Simulation summary

With r2SCAN, we obtain for monoclinic Na₂Ce₂CrS₆ (C2/m, No. 12) a calculated whole band gap of the insulating spin of 2.30 eV.
Calculations on triclinic Chevrel phase EuMo₆S₈ with r2SCAN yield a net moment of 0.40 μB per atom.
With r2SCAN+U+rVV10, we obtain for (NH4)2Co(H2P2O7)2·2H2O (P-1) a hole mass (at 3° from b) of 22 m_e.
With r2SCAN, we obtain for monoclinic Ca₈Pt₂Ag (Cm, No. 8) a volume of 30.8 Å³ per atom.